Ni7Ir intermetallic (P4/mmm) by PBEsol => average DOS within approximately ±0.2 eV of the Fermi level 1.601 states/eV per atom, spin polarization near the Fermi level -42.92 %, largest atomic spin magnetic moment 0.725 μ_B
BaPbRuGe2 (barium lead ruthenium germanide) (I4mm) by LDA => average DOS within approximately ±0.2 eV of the Fermi level 0.630 states/eV per atom
Ba3I2Si (Immm) by WC => average DOS within approximately ±0.2 eV of the Fermi level 0.252 states/eV per atom
OsRhPtNi intermetallic (Pmmm), +2.4% (010) biaxial strain by HSE06 => average DOS within approximately ±0.2 eV of the Fermi level 0.816 states/eV per atom, average v_F 6.111 10⁵ m/s
Ta2RuPt intermetallic (Cmmm), -0.8% uniaxial strain parallel to [001] by r²SCAN-L => average DOS within approximately ±0.2 eV of the Fermi level 0.540 states/eV per atom
Mg3Y4Ag intermetallic (P4/mmm) by v2-sregTM => average DOS within approximately ±0.2 eV of the Fermi level 1.049 states/eV per atom
La3Cd2Sn4 intermetallic (C2/m) by optB88-vdW => average DOS within approximately ±0.2 eV of the Fermi level 0.470 states/eV per atom
BiGeIn (Cm) by AM05 => average DOS within approximately ±0.2 eV of the Fermi level 0.428 states/eV per atom
IrGe (iridium germanide) (Pnma), P = 12 GPa by rSCAN => average DOS within approximately ±0.2 eV of the Fermi level 0.463 states/eV per atom
Pt2SSe5Zr (P3m1) by mBEEF => average DOS within approximately ±0.2 eV of the Fermi level 0.117 states/eV per atom
NbTiMoS6 (P3m1), +1% biaxial strain in the (0001) plane by r²SCAN+D3(BJ) (remark: doubtful: the average over energy may be far from the value at the Fermi level itself, and can even change the other way) => average DOS within approximately ±0.2 eV of the Fermi level 0.461 states/eV per atom
Nb2TaAu2 intermetallic (I4/mmm), constrained to the Nb2VAu2 lattice by r²SCAN+SOC => average DOS within approximately ±0.2 eV of the Fermi level 0.658 states/eV per atom